hexagonal nickel(II) sulfide, P-3m1 starting geometry by DFT (r2SCAN) => energy of formation -0.37 eV/atom; vs observed: formation enthalpy -92.8 kJ/mol, or -0.481 eV/atom (NiAs type, 298 K)
L12 scandium trialuminide, biaxially strained by -1.5% in the (001) plane by PET-OMat-S (machine-learned potential) => volume 16.9 Å³/atom
Ge2Si (I-4m2), ε_biax = +2% in the (110) plane, all other strains zero by DFT (LDA) => hole mass (harmonic mean over directions) 0.073 m_e, energy relative to the unstrained cell 9.627 meV/atom, mean in-plane stress, positive in tension 3.425 GPa
ScGe2SbTe5 (P3m1), biaxially strained by -3% in the (0001) plane by rev-vdW-DF2 => lattice constant a 4.087 Å, lattice constant c 17.47 Å, density 6.240 g/cm³, mean distance to the nearest neighbour 2.901 Å, shortest distance from Te to its first shell of neighbours 2.862 Å, longest distance from Te to its first shell of neighbours 3.254 Å